Computed values

* SrEuZnTe3 (No. 63): r²SCAN+rVV10 magnetic moment 1.17 Bohr magnetons per atom
* Ca3InGa (No. 63): r²SCAN L* value 84, CIE 1976 a* coordinate 1, CIELAB b* 12, colour coordinate C* (CIELAB) 12
* CaLaRh2Al (No. 44): r²SCAN elastic constant C44 20.2 GPa, elastic constant C55 24.2 GPa, elastic constant C66 33.7 GPa
* CsAgPaTe4 (No. 11): r²SCAN+rVV10 DOS at the Fermi level 0.19 per eV per atom
* C13H14Cl2N2O2RuS (No. 2): r²SCAN+rVV10 average Bader charge of Cl -0.63 e
* Er2Al3Ge4 (No. 64): r²SCAN imaginary part of the interband dielectric function at 0.5 eV 48, imaginary part of the interband dielectric function at 0.75 eV 37, imaginary part of the interband dielectric function at 1 eV 42, imaginary part of the interband dielectric function at 1.25 eV 45, imaginary part of the interband dielectric function at 1.5 eV 43, imaginary part of the interband dielectric function at 2 eV 35
* BaLa3Ru (No. 12): r²SCAN per-atom electron population of the occupied Ru(4d) states 7.4, band center ε_4d − EF of occupied Ru states -2.52 eV
* Rb2SrUS4 (No. 10): r²SCAN+rVV10 magnetic moment 0.25 Bohr magnetons per atom